Computed values

NiK3O2 in P4_12_12, neutral hydrogen at an interstitial site, relative to the pure elements, supercell of 24 atoms by r²SCAN => formation energy 0.20 eV
BiSn2In9 in P4/mmm, neutral indium interstitial, relative to the pure elements, supercell of 24 atoms by DFT-LDA (remark: doubtful: it includes the strain energy of another functional's geometry) => formation energy 0.47 eV
Sn4AuPd3Ba2 in P-4m2, neutral palladium interstitial, relative to the pure elements, supercell of 30 atoms by HSE (remark: doubtful: it includes the strain energy of another functional's geometry) => formation energy -0.07 eV
GaZnAu6 in C2/m, neutral gold-site vacancy (next to 12 Au), relative to the pure elements, supercell of 32 atoms by PET-OMat-S (machine-learned potential) => formation energy 0.27 eV
wurtz-stannite MnCu2SiS4, neutral silicon on the copper site, relative to the pure elements, supercell of 32 atoms by HSE (remark: doubtful: it includes the strain energy of another functional's geometry) => formation energy 3.35 eV
AuSr2Ge3 in Fmmm, neutral gold-site vacancy, relative to the pure elements, supercell of 24 atoms by rMS-RPBEl (remark: doubtful: it includes the strain energy of another functional's geometry) => formation energy 1.37 eV
Al6Ga2Ru in P31m, neutral ruthenium on the aluminum site (13-fold site), relative to the pure elements, supercell of 27 atoms by TPSS (remark: doubtful: it includes the strain energy of another functional's geometry) => formation energy -0.06 eV
Al5Ga in P-3m1, neutral aluminum on the gallium site, supercell size: 24 atoms, chemical potential limit: Ga-rich by SCAN (remark: doubtful: it includes the strain energy of another functional's geometry) => formation energy -0.19 eV
AlZnHf4N2 in P-6m2, neutral nitrogen-site vacancy, relative to the pure elements, supercell of 32 atoms by PET-OMat-S (machine-learned potential) => formation energy 4.09 eV
ordered ZnS0.5Se0.25Te0.25 in I-4, neutral lithium at an interstitial site, relative to the pure elements, supercell of 32 atoms by HSE (remark: doubtful: it includes the strain energy of another functional's geometry) => formation energy 1.24 eV
Tl3La5 in C2/c, neutral thallium interstitial, supercell size: 32 atoms, chemical potential limit: Tl-rich by GGA-PBEsol => formation energy 0.73 eV
ZnNi5Sc4 in P4/mmm, neutral carbon at an interstitial site, relative to the pure elements, supercell of 40 atoms by GGA-PBEsol (remark: doubtful) => formation energy -0.22 eV
Au5Pd2Mg in Pbam, neutral palladium-site vacancy, relative to the pure elements, supercell of 32 atoms by MACE-MPA-0 (machine-learned potential) => formation energy 1.02 eV
ordered HfSe1.5Te0.5 in Cm, neutral selenium-site vacancy (site 2 of 6), relative to the pure elements, supercell of 36 atoms by rVV10 => formation energy 3.40 eV
Ta5Nb3C8 in P4/mmm, neutral Nb vacancy (site 1 of 2), 32-atom cell, from the pure elements by PET-OMat-S (machine-learned potential) => formation energy 3.64 eV
Ta2NbMoS8 in Pmm2, neutral S vacancy (next to 1 Nb and 2 Ta), 24-atom cell, from the pure elements by r²SCAN+rVV10 => formation energy 2.74 eV